Simulation summary

When Co₇Zn₅C₃ (space group #51) is calculated with DFT-PBE, the largest single-site spin moment (m_max) is 0.200 μ_B.
We ran PBE0@PBE on Cd₂ZnS₃ (space group #156) and found that its calculated lowest direct bandgap is 2.845 eV.
When 4H-silicon carbide (P63mc symmetry prior to optimization) is calculated with DFT (LDA) (remark: doubtful: it includes the strain energy of another functional's geometry), the enthalpy of formation is -0.30 eV/atom. In the lab, SiC (P63mc) shows a formation enthalpy of -66.6 kJ/mol (4H).
When B2 MnZn (space group Pm-3m) (-1.2% biaxial strain in the (001) plane) is calculated with DFT-PBE, the total magnetic moment per atom is 0.00 μB/atom.
When CsCl-type cesium bromide (space group #221) (+2.4% (110) biaxial strain) is calculated with DFT-PBEsol, the lowest optical phonon frequency at Γ (imaginary shown as negative) is 54.10 cm-1 and the direction-averaged optical dielectric constant is 3.117. As measured, unstrained CsBr (Pm-3m) has an electronic permittivity of 2.78 (square of refractive index).
When WN (space group P63/mmc) is calculated with optB88-vdW, the density of states N(E) averaged over approximately EF ± 0.2 eV is 0.413 states/eV per atom, the avg. Fermi velocity vF is 7.876 10⁵ m/s and the ΔE relative to the WZ phase is -100.5 meV/atom.
When CaPbTi₂O₅S (space group #38) is calculated with HSEsol, the calculated lowest direct bandgap is 2.948 eV.
When MgCo₃O₄ (space group #8) is calculated with rigid-ion Morse (force field), the volume per atom is 12.0 Å3/atom.